formula  symmetry  functional  result
Ag3Te2  Ibam  DFT (r2SCAN)  mean Bader charge (Ag) 0.19 e; mean Bader charge (Te) -0.28 e
SrBiMnSbO6  Pc  r2SCAN+U  mean Bader charge (Sr) 1.63 e; mean Bader charge (Bi) 1.94 e; mean Bader charge (Mn) 1.56 e; mean Bader charge (Sb) 3.00 e; mean Bader charge (O) -1.35 e
Sn6AsTe3S2  C2/m  r2SCAN+rVV10  mean Bader charge (Sn) 0.81 e; mean Bader charge (As) -0.84 e; mean Bader charge (Te) -0.66 e; mean Bader charge (S) -1.01 e
Ca3Ni8Zn  R3m  DFT (r2SCAN)  mean Bader charge (Ca) 1.26 e; mean Bader charge (Ni) -0.49 e; mean Bader charge (Zn) 0.13 e